Simulation summary

GGA-PBEsol predicts that Na₆S₂Se (I4/mmm) (remark: doubtful) has a directionally averaged hole effective mass (harmonic mean) of 0.948 m_0.